DFT results

[r²SCAN] Os₂Ta₃ (I4/mmm): formation energy per atom = -0.31 eV per atom
[r²SCAN] VGe₂ (P6₂22): formation energy per atom = -0.13 eV per atom
[r2SCAN+rVV10] Au₂SrSiSe₄ (C222₁): formation energy per atom = -0.79 eV per atom
[optB86b-vdW] SbTe₂ (C2/m): formation energy per atom = -0.06 eV per atom
[r2SCAN+rVV10] ordered Cd₀.₅Zn₀.₅Te (I4̄2d): formation energy per atom = -0.52 eV per atom
[r2SCAN+rVV10] Pb4SeBr6 (Cm): formation energy per atom = -0.96 eV per atom
[r²SCAN] Zn₆AgRh₅ (Immm): formation energy per atom = -0.41 eV per atom
[HSEsol] In₂GeTe₄ (I4̄), spin polarization neglected: formation energy per atom = -0.21 eV per atom